Q: What does GGA-PBEsol give for a (010) slab of titanium monosilicide (TiSi) in Cmmm (22.7 Å slab)?
A: The density of states within about 0.2 eV of the Fermi level is 0.610 states/eV per atom.

Task: estimate the GGA-PBE result for delta′-Ti2N in I41/amd.
Answer: density of states within about 0.2 eV of the Fermi level 0.426 states/eV per atom

Q: What does GGA-PBEsol give for a (110) film of CoFe (thickness ≈ 8 Å, Mo substituted for the outermost Co)?
A: The density of states within about 0.2 eV of the Fermi level is 1.206 states/eV per atom, the spin polarisation near the Fermi level is -28.98 % and the largest spin moment on one atom is 2.486 μB.

Task: estimate the GGA-PBEsol result for Al2CuRu in Cmme.
Answer: density of states within about 0.2 eV of the Fermi level 0.482 states/eV per atom

Q: What does DFT-LDA give for a sheet of niobium diselenide (NbSe2) in P63/mmc (N = 3 layers)?
A: The density of states within about 0.2 eV of the Fermi level is 0.869 states/eV per atom.

Task: estimate the DFT-LDA result for the (100) surface of Ru2IrCo in I4/mmm (5.6 Å film).
Answer: density of states within about 0.2 eV of the Fermi level 1.747 states/eV per atom

Q: What does r²SCAN give for a (11-20) slab of manganese antimonide (MnSb) in P63/mmc (8.0 Å slab)?
A: The density of states within about 0.2 eV of the Fermi level is 0.423 states/eV per atom, the spin polarisation near the Fermi level is 2.39 % and the largest spin moment on one atom is 3.804 μB.

Task: estimate the DFT-LDA result for ReMo in R-3m.
Answer: density of states within about 0.2 eV of the Fermi level 0.929 states/eV per atom and mean Fermi velocity 6.301 10⁵ m/s

Q: What does r2SCAN+D3(BJ) give for the (11-20) surface of SrSi2 in R-3m (9.7 Å film)?
A: The density of states within about 0.2 eV of the Fermi level is 0.478 states/eV per atom.

Task: estimate the optB88-vdW result for a sheet of AgSb2AlSe5 in P3m1 (1 layer).
Answer: density of states within about 0.2 eV of the Fermi level 0.229 states/eV per atom

Task: estimate the GGA-PBEsol result for PbAgLi2 in F-43m.
Answer: density of states within about 0.2 eV of the Fermi level 0.265 states/eV per atom and mean Fermi velocity 10.18 10⁵ m/s

Task: estimate the GGA-PBE result for vanadium nitride (VN) in P63/mmc.
Answer: density of states within about 0.2 eV of the Fermi level 0.503 states/eV per atom and mean Fermi velocity 2.653 10⁵ m/s

Task: estimate the optB88-vdW result for the (010) surface of HfTiVN3 in Imm2 (6.5 Å film).
Answer: density of states within about 0.2 eV of the Fermi level 0.492 states/eV per atom

Task: estimate the GGA-PBE result for MoW (010) in Cmmm (6.7 Å slab).
Answer: density of states within about 0.2 eV of the Fermi level 0.965 states/eV per atom

Task: estimate the GGA-PBE result for the (11-20) surface of Si2CGe in R3m (8.4 Å film) (remark: doubtful).
Answer: density of states within about 0.2 eV of the Fermi level 0.293 states/eV per atom

Task: estimate the GGA-PBE result for a (10-10) slab of hafnium nitride (HfN) in P63/mmc (8.1 Å slab).
Answer: density of states within about 0.2 eV of the Fermi level 0.334 states/eV per atom

Task: estimate the r2SCAN+D3(BJ) result for InSbTe3 in C2/m (remark: doubtful).
Answer: density of states within about 0.2 eV of the Fermi level 0.151 states/eV per atom

Task: estimate the BLYP result for rocksalt chromium monotelluride (001) (8.6 Å slab).
Answer: density of states within about 0.2 eV of the Fermi level 0.384 states/eV per atom, spin polarisation near the Fermi level 93.32 % and largest spin moment on one atom 3.795 μB

Q: What does r²SCAN give for the (10-10) surface of TaCr2 in P63/mmc (8.4 Å film) (remark: doubtful)?
A: The density of states within about 0.2 eV of the Fermi level is 1.159 states/eV per atom.

Q: What does GGA-PBEsol give for a (010) slab of molybdenum diphosphide (MoP2) in Cmc21 (11.1 Å slab)?
A: The density of states within about 0.2 eV of the Fermi level is 0.261 states/eV per atom.

Q: What does GGA-PBEsol give for CuPtCo (11-20) in P3m1 (5.3 Å slab)?
A: The density of states within about 0.2 eV of the Fermi level is 1.078 states/eV per atom, the spin polarisation near the Fermi level is -62.09 % and the largest spin moment on one atom is 1.927 μB.

Q: What does GGA-PBEsol give for a (0001) film of VSi2 (about 8 Å thick, with Nb for the outermost V)?
A: The density of states within about 0.2 eV of the Fermi level is 0.761 states/eV per atom.

Task: estimate the RPBE result for simple cubic germanium in Pm-3m.
Answer: density of states within about 0.2 eV of the Fermi level 0.479 states/eV per atom and mean Fermi velocity 14.20 10⁵ m/s

Task: estimate the GGA-PBE result for B20 manganese monosilicide (001) (8.9 Å slab).
Answer: density of states within about 0.2 eV of the Fermi level 0.538 states/eV per atom, spin polarisation near the Fermi level -39.82 % and largest spin moment on one atom 2.655 μB